Computed values

Hf11WO3 in P1, far pair; optPBE-vdW; electronic density of states near the Fermi level (within about 0.4 eV) 0.655 states/eV per atom
Mg$_{2}$Pd$_{3}$Sn$_{3}$ in No. 193, cadmium replacing magnesium, 1/8 substitution; r2SCAN+SOC; electronic density of states near the Fermi level (within about 0.4 eV) 0.317 states/eV per atom
Ti4RhCo in P4/mmm, neutral Rh vacancy, 24-atom cell; DFT (LDA); electronic density of states near the Fermi level (within about 0.4 eV) 0.942 states/eV per atom; largest local magnetic moment (spin contribution) 0.000 μB
AuMgP in No. 156, neutral phosphorus vacancy (7-fold site), 24 atoms/cell; MN15-L (remark: doubtful); electronic density of states near the Fermi level (within about 0.4 eV) 0.203 states/eV per atom
CuPt$_{9}$Sn$_{2}$ in No. 123; SG4; electronic density of states near the Fermi level (within about 0.4 eV) 0.767 states/eV per atom
Ir$_{9}$V$_{2}$Zn in No. 123, copper replacing zinc, 1/4 substitution; SOGGA; electronic density of states near the Fermi level (within about 0.4 eV) 0.771 states/eV per atom
Mg$_{3}$N$_{3}$W in No. 63; vdW-DF-cx; electronic density of states near the Fermi level (within about 0.4 eV) 0.060 states/eV per atom
Ga$_{4}$Mn in No. 166, hafnium replacing manganese, 1/6 substitution; hybrid DFT (HSE06); electronic density of states near the Fermi level (within about 0.4 eV) 0.226 states/eV per atom; degree of spin polarisation around E$_{F}$ 4.66 %; total spin magnetic moment of the cell 1.27 μB; largest local magnetic moment (spin contribution) 2.730 μB